First-principles data

| Compound | Symmetry | Method | Remark | ΔH_mix relative to RhAl (Pm-3m) and CuAl (Pm-3m) [meV atom⁻¹] |
|---|---|---|---|---|
| CuRh3Al4 | Im-3m | DFT-PBEsol | doubtful: the cell and its end members may not have kept one structure | 4.718 |
| Cu3RhAl4 | Im-3m | HISS | doubtful: the cell and its end members may not have kept one structure | -68.70 |